Calculated properties

Calculations on pristine p(2×2)-reconstructed Si0.5Ge0.5(100) slab with tilted dimers after H adsorption at 3.3 per nm² (surface area of 1.23 nm² per cell) with HSE06//r2SCAN+rVV10 (remark: one random arrangement of the alloy; r2SCAN+rVV10 missed its lab check on level shifts) yield a highest occupied level of the slab's upper half (relative to vacuum) of -5.30 eV and a lowest unoccupied level of the slab's upper half (relative to vacuum) of -4.19 eV.
With HSE06//r2SCAN+rVV10, we obtain for GaN(10-10) with 6.1 × 10¹⁴ NH2 cm⁻² replaced by F, starting from one NH2 per top Ga and one H per top N (surface area of 0.99 nm² per cell) a highest occupied level of the slab's upper half (relative to vacuum) of -8.67 eV and a lowest unoccupied level of the slab's upper half (relative to vacuum) of -4.83 eV.
With HSE06//r2SCAN+rVV10, we obtain for the originally bare (1-102) face of alpha-Al2O3 with 0.8 oxygen atoms removed per square nanometer and 2 F put in place of each (surface area of 1.22 nm² per cell) a highest occupied level of the slab's upper half (relative to vacuum) of -7.90 eV and a lowest unoccupied level of the slab's upper half (relative to vacuum) of -1.90 eV.
Calculations on originally adsorbate-free diamond(100) with rows of non-buckled dimers in 2×1 order, with 7.9 O nm⁻² added by adsorption (surface area of 1.01 nm² per cell) with r2SCAN+rVV10 (remark: a rebuilt layer, which a real surface needn't reach; r2SCAN+rVV10's magnetism here may be an artefact; this method missed its lab check on level shifts) yield a highest occupied level of the slab's upper half (relative to vacuum) of -8.24 eV and a lowest unoccupied level of the slab's upper half (relative to vacuum) of -5.82 eV.
With HSE06//r2SCAN+rVV10, we obtain for initially bare rutile TiO2(110), after replacing 1.7 O per nm² by S (surface area of 1.15 nm² per cell) (remark: sensitive to the slab's thickness) a highest occupied level of the slab's upper half (relative to vacuum) of -8.01 eV and a lowest unoccupied level of the slab's upper half (relative to vacuum) of -5.00 eV.
With r2SCAN+rVV10, we obtain for initially bare tetragonal SrTiO3(001), TiO2-ended, after adsorbing 14.9 HF per nm² (1.21 nm² cell) (remark: a rebuilt layer, which a real surface needn't reach) a highest occupied level of the slab's upper half (relative to vacuum) of -6.55 eV and a lowest unoccupied level of the slab's upper half (relative to vacuum) of -4.49 eV.
With r2SCAN+rVV10, we obtain for initially bare Si(111), with adatoms and rest atoms (2×2), after adsorbing 0.7 HF per nm² (1.53 nm² cell) (remark: a rebuilt layer, which a real surface needn't reach; this method missed its lab check on level shifts) a highest occupied level of the slab's upper half (relative to vacuum) of -4.78 eV and a lowest unoccupied level of the slab's upper half (relative to vacuum) of -4.49 eV.
With HSE06//r2SCAN+rVV10, we obtain for the H-covered 4H-SiC(000-1) face (H:C = 1:1 in the top layer) after 3.1 H per nm² are replaced by Cl (surface area of 0.98 nm² per cell) (remark: on the hexagonally stacked one of this polytype's two terraces; r2SCAN+rVV10 missed its lab check on level shifts) a highest occupied level of the slab's upper half (relative to vacuum) of -5.75 eV and a lowest unoccupied level of the slab's upper half (relative to vacuum) of -2.40 eV.
With HSE06//r2SCAN+rVV10, we obtain for initially bare In0.5Ga0.5As(110), after adsorbing 2.7 Cl per nm² (1.46 nm² cell) (remark: a rebuilt layer, which a real surface needn't reach; r2SCAN+rVV10 missed its lab check on level shifts; the alloy is an ordered stand-in) a highest occupied level of the slab's upper half (relative to vacuum) of -6.28 eV and a lowest unoccupied level of the slab's upper half (relative to vacuum) of -4.74 eV.
With r2SCAN+rVV10, we obtain for a rearranged form of bare monoclinic ZrO2(001), after adsorbing 5.6 HCl per nm² (1.07 nm² cell) (remark: a rebuilt layer, which a real surface needn't reach) a highest occupied level of the slab's upper half (relative to vacuum) of -7.50 eV and a lowest unoccupied level of the slab's upper half (relative to vacuum) of -3.65 eV.
Calculations on Ge(100) 2×1 with both atoms of every dimer bearing one H, and Cl in place of 0.8 H per nm² (surface area of 1.28 nm² per cell) with r2SCAN+rVV10 (remark: this method missed its lab check on level shifts) yield a highest occupied level of the slab's upper half (relative to vacuum) of -5.22 eV and a lowest unoccupied level of the slab's upper half (relative to vacuum) of -3.83 eV.